Simulation summary

- otherwise H-covered Si(110), band of the Si-H stretch of SiH bonded to Ge and two Si (one mode per cell) at the reacting site after the step Si2H6(g) → Si2H5* + H* (at two bonded surface atoms (bare Ge and bare Ge)), 1.3 nm² cell: rev-vdW-DF2 (remark: the product may have lower forms) harm. freq. 2071 cm^-1
- β-Si3N4(0001) with 6.0 NH2 and 6.0 NH per nm², band of the symmetric N-H stretch of hydrogen-bonded NH2 bonded to two Si (one mode per cell) at the reacting site after the step N-MoF5* + NH3 → N-MoF4(NH2)* + HF (earlier: MoF6 binds at N-H and loses F as HF; one surface proton had also moved), 1.5 nm² cell: r2SCAN+rVV10 (remark: such values missed their lab check in r2SCAN+rVV10; the product may have lower forms) harm. freq. 3129 cm^-1, harmonic vibrational frequency upon H-to-D isotopic substitution 2266 cm^-1
- hydroxylated α-cristobalite SiO2(101) (single silanols, 4.9 OH/nm²), band of the O-H stretch of weakly hydrogen-bonded OH bonded to Si (one mode per cell) at the reacting site after the step O-HfCl3* + N2H4 → O-HfCl2(NHNH2)* + HCl (earlier: HfCl4 binds at O-H and loses Cl as HCl), slab model with a cell area of 1.6 nm²: r2SCAN+rVV10 (remark: such values missed their lab check in r2SCAN+rVV10; the product may have lower forms) harm. freq. 3738 cm^-1, harmonic vibrational frequency upon H-to-D isotopic substitution 2723 cm^-1
- fluorinated wurtzite ZnO(10-10), with 11.9 F per nm², band of the symmetric Zn-F stretch of F bonded to two Zn (mixed with the skeletal bend at Zn bonded to two F and two O; 4 modes per cell), 1.3 nm² cell: DFT-PBEsol (remark: such values missed their lab check in r2SCAN+rVV10) intensity-weighted mean harmonic frequency 428 cm^-1
- 4H-SiC (P63mc), F_C–B_C pair, 4H polytype, charge +2, Cs symmetry, local vibrational mode: the 2nd highest of 2, in a phonon gap: HSE06 at r2SCAN's lattice (remark: its lab check passed, but had no case like this) harm. freq. 716 cm^-1
- monoclinic HfO2, Si_Hf–C_O pair, charge +2, at a 3-fold site of O, C1 symmetry, local vibrational mode: the 2nd highest of 2: HSE06 at r2SCAN's lattice (remark: its lab check passed, but had no case like this; may lie within the host's longitudinal optical band) harm. freq. 902 cm^-1
- wurtzite GaN (P63mc), O_N–Be_Ga pair, charge 0, C3v symmetry, local vibrational mode: the 3rd highest of 4, 2-fold degenerate, in a phonon gap: RPBE at r2SCAN's lattice (remark: its lab check passed, but had no case like this) harm. freq. 443 cm^-1
- adsorbate-free Ru(0001), band of the C-H stretch of CH3 bonded to N (the 4th highest in wavenumber of 5 such; 2 modes per cell) at the reacting site after the step Hf(NMe2)4 → Hf(NMe2)3* + NMe2*, slab model with a cell area of 1.0 nm²: DFT-PBEsol (remark: such values missed their lab check in r2SCAN+rVV10; the product may have lower forms) intensity-weighted mean harmonic frequency 2668 cm^-1